r2SCAN run on AgZnAl [Amm2] finished: net moment = 0.00 μB per atom
an optimally tuned hybrid with spin-orbit coupling run on Zn₂Ge₃O₈ [P4₃32] finished: calculated band gap = 5.56 eV
r²SCAN+rVV10 run on Li₂Ag₅Cd₅ [P3m1] finished: net moment = 0.00 μB per atom
r2SCAN run on Ti₅Ga₂C₃ [R3̄m], neutral V_Ga finished: change of the net moment by a vacancy = 0.00 μB
r2SCAN run on L12 PdCu3 [Pm-3m], (100) surface finished: surface energy = 1.75 J/m²
r²SCAN+rVV10 run on MnNbSe₅ [P2₁/m] finished: density = 5.84 g/cm³, energy above competing phases = 7 meV/atom, cohesive energy = 4.12 eV/atom, states at Fermi level = 0.33 per eV per atom
LDA run on Zn₃WN₄ [Pmn2₁], (010) facet finished: ionization potential = 5.79 eV
HSE06 run on Ba2(CN2)I2 [C2/m] finished: volume = 30.5 Å³ per atom
r²SCAN0 run on Sr₇MnSn₈F₄₈ [Fm3̄m] finished: volume = 20.2 Å³ per atom
r²SCANh run on TlAg₁₇In₉Al₉O₃₆ [P3m1] finished: calculated band gap with spin-orbit coupling = 1.68 eV, density = 6.99 g/cm³, energy above competing phases = 114 meV/atom
r2SCAN run on SrCu₂Zn₃ [Cmcm] finished: shear modulus = 30 GPa, Young's modulus = 78 GPa
r2SCAN run on Mg₈NbPd₄₀Sb₇ [I4/mmm] finished: bulk modulus = 141 GPa